Computed values

compound  system  functional  remark  shift of the centroid of the O K-edge absorption (relative to the same atom without the defect, mean over 15 sites) [eV]  shift of the centroid of the O K-edge absorption (relative to the same atom without the defect, lowest of 15 sites) [eV]  shift of the centroid of the O K-edge absorption (relative to the same atom without the defect, highest of 15 sites) [eV]  scatter (1σ) of the shift of the centroid of the O K-edge absorption (over 15 sites) [eV]
low-density amorphous structure of InGaZnO4 at 4.75 grams per cubic centimetre  O atom (of those within 4 Å) whose 1s level changes most at an O vacancy (charge +2)  r2SCAN with half a core hole  such values missed their lab check; a learned potential made the glass; some sites include a lasting rearrangement of the glass  -0.11  -0.41  0.35  0.21